Calculated properties

crystal  case  functional  remark  a_iso(¹¹B) [MHz]  b(¹¹B) (A∥ = a + 2b) [MHz]
h-BN  aluminum–carbon complex (Al(B)–C(B)), at the measured lattice, charge 0, spin 1/2, about C1 symmetry, nucleus: B with 3 N at 1.42 to 1.48 Å, 2.49 Å from the atom with the most spin  r²SCAN on HSE06 geometries  in a test radical the isotropic part was over 25% off the all-electron value  9.65  3.61